According to r²SCAN, Ba2Bi3 in Immm, No. 71 (structure optimized with r2SCAN, axes chosen so that c > b > a) (remark: without dispersion, so weakly bound layers or chains may lie too far apart) has a ρλ along the a axis at constant λ of 36.0 ×10⁻¹⁶ Ω m², a product of bulk resistivity and electron mean free path for current along b, with constant mean free path of 12.8 ×10⁻¹⁶ Ω m², a c-axis ρ₀λ figure of merit in the constant-mean-free-path approximation of 200 ×10⁻¹⁶ Ω m² and a ratio λ/⟨σ⟩ of mean free path to direction-averaged conductivity (constant λ) of 27.0 ×10⁻¹⁶ Ω m².

At the HSE level, alpha-LiBi (relaxed using the r2SCAN functional) shows a ρλ along the a axis at constant λ of 8.53 ×10⁻¹⁶ Ω m², a c-axis ρ₀λ figure of merit in the constant-mean-free-path approximation of 16.9 ×10⁻¹⁶ Ω m² and a ratio λ/⟨σ⟩ of mean free path to direction-averaged conductivity (constant λ) of 10.2 ×10⁻¹⁶ Ω m².

According to HSE, beta-molybdenum digermanide in I4/mmm, No. 139 (relaxed using the r2SCAN functional) has a ρλ along the a axis at constant λ of 85.6 ×10⁻¹⁶ Ω m², a c-axis ρ₀λ figure of merit in the constant-mean-free-path approximation of 79.9 ×10⁻¹⁶ Ω m² and a ratio λ/⟨σ⟩ of mean free path to direction-averaged conductivity (constant λ) of 83.6 ×10⁻¹⁶ Ω m².

At the HSE level, MgNi3B2 in P6_422, No. 181 (relaxed using the r2SCAN functional) shows a ρλ along the a axis at constant λ of 67.7 ×10⁻¹⁶ Ω m², a c-axis ρ₀λ figure of merit in the constant-mean-free-path approximation of 29.1 ×10⁻¹⁶ Ω m² and a ratio λ/⟨σ⟩ of mean free path to direction-averaged conductivity (constant λ) of 47.0 ×10⁻¹⁶ Ω m².

According to r²SCAN + spin-orbit coupling, CeMg2Si2-type BaPd2As2 (relaxed using the r2SCAN functional) has a ρλ along the a axis at constant λ of 19.0 ×10⁻¹⁶ Ω m², a c-axis ρ₀λ figure of merit in the constant-mean-free-path approximation of 34.7 ×10⁻¹⁶ Ω m² and a ratio λ/⟨σ⟩ of mean free path to direction-averaged conductivity (constant λ) of 22.4 ×10⁻¹⁶ Ω m².

At the GGA-PBEsol level, Li2AgSn in F-43m, No. 216 (relaxed using the r2SCAN functional) shows a resistivity–mean free path product, constant-λ approximation of 12.1 ×10⁻¹⁶ Ω m².

At the LAK level, TaNi2TeSe in Pnma, No. 62 (geometry optimized at the r²SCAN level, axis convention b < a < c) (remark: without dispersion, so weakly bound layers or chains may lie too far apart) shows a ρλ along the a axis at constant λ of 13.1 ×10⁻¹⁶ Ω m², a product of bulk resistivity and electron mean free path for current along b, with constant mean free path of 16.5 ×10⁻¹⁶ Ω m², a c-axis ρ₀λ figure of merit in the constant-mean-free-path approximation of 732 ×10⁻¹⁶ Ω m² and a ratio λ/⟨σ⟩ of mean free path to direction-averaged conductivity (constant λ) of 21.7 ×10⁻¹⁶ Ω m².

At the r²SCAN + spin-orbit coupling level, Mo2CoB2 in Immm, No. 71 (structure optimized with r2SCAN, axes chosen so that c > b > a) shows a ρλ along the a axis at constant λ of 10.5 ×10⁻¹⁶ Ω m², a product of bulk resistivity and electron mean free path for current along b, with constant mean free path of 8.71 ×10⁻¹⁶ Ω m², a c-axis ρ₀λ figure of merit in the constant-mean-free-path approximation of 14.0 ×10⁻¹⁶ Ω m² and a ratio λ/⟨σ⟩ of mean free path to direction-averaged conductivity (constant λ) of 10.7 ×10⁻¹⁶ Ω m².

According to HSE, MoBe12 in I4/mmm, No. 139 (relaxed using the r2SCAN functional) has a ρλ along the a axis at constant λ of 27.3 ×10⁻¹⁶ Ω m², a c-axis ρ₀λ figure of merit in the constant-mean-free-path approximation of 17.5 ×10⁻¹⁶ Ω m² and a ratio λ/⟨σ⟩ of mean free path to direction-averaged conductivity (constant λ) of 23.0 ×10⁻¹⁶ Ω m².

According to r²SCAN + spin-orbit coupling, LaAg2 in Imma (r2SCAN structure, axes a < b < c) has a ρλ along the a axis at constant λ of 12.9 ×10⁻¹⁶ Ω m², a product of bulk resistivity and electron mean free path for current along b, with constant mean free path of 18.0 ×10⁻¹⁶ Ω m², a c-axis ρ₀λ figure of merit in the constant-mean-free-path approximation of 15.3 ×10⁻¹⁶ Ω m² and a ratio λ/⟨σ⟩ of mean free path to direction-averaged conductivity (constant λ) of 15.1 ×10⁻¹⁶ Ω m².

According to r²SCAN + spin-orbit coupling, ScAu in Pm-3m, No. 221 (relaxed using the r2SCAN functional) (remark: the lattice has imaginary phonons at 295 K in one or more functionals) has a resistivity–mean free path product, constant-λ approximation of 10.2 ×10⁻¹⁶ Ω m².

At the GGA-PBEsol level, Sr3In11 in Immm (r2SCAN structure, axes a < b < c) shows a ρλ along the a axis at constant λ of 18.9 ×10⁻¹⁶ Ω m², a product of bulk resistivity and electron mean free path for current along b, with constant mean free path of 23.1 ×10⁻¹⁶ Ω m², a c-axis ρ₀λ figure of merit in the constant-mean-free-path approximation of 21.1 ×10⁻¹⁶ Ω m² and a ratio λ/⟨σ⟩ of mean free path to direction-averaged conductivity (constant λ) of 20.9 ×10⁻¹⁶ Ω m².

At the r²SCAN + spin-orbit coupling level, LiLaBi2 in P4/nmm, No. 129 (relaxed using the r2SCAN functional) (remark: without dispersion, so weakly bound layers or chains may lie too far apart) shows a ρλ along the a axis at constant λ of 34.2 ×10⁻¹⁶ Ω m², a c-axis ρ₀λ figure of merit in the constant-mean-free-path approximation of 276 ×10⁻¹⁶ Ω m² and a ratio λ/⟨σ⟩ of mean free path to direction-averaged conductivity (constant λ) of 48.3 ×10⁻¹⁶ Ω m².

At the LAK level, Rh3In2S2 in R-3m, No. 166 (relaxed using the r2SCAN functional) shows a ρλ along the a axis at constant λ of 20.1 ×10⁻¹⁶ Ω m², a c-axis ρ₀λ figure of merit in the constant-mean-free-path approximation of 22.1 ×10⁻¹⁶ Ω m² and a ratio λ/⟨σ⟩ of mean free path to direction-averaged conductivity (constant λ) of 20.7 ×10⁻¹⁶ Ω m².

At the r²SCAN + spin-orbit coupling level, NiAs-type IrSn in P6_3/mmc, No. 194 (remark: not checked against measurements) shows a ρλ along the a axis at constant λ of 10.1 ×10⁻¹⁶ Ω m², a c-axis ρ₀λ figure of merit in the constant-mean-free-path approximation of 15.6 ×10⁻¹⁶ Ω m² and a direction-averaged ρ₀λ product (constant mean free path approximation) of 11.4 ×10⁻¹⁶ Ω m².

At the TASK level, β-LiPb in Pm-3m, No. 221 (remark: not checked against measurements; the lattice has imaginary phonons at 295 K in one or more functionals) shows a resistivity–mean free path product, constant-λ approximation of 8.25 ×10⁻¹⁶ Ω m².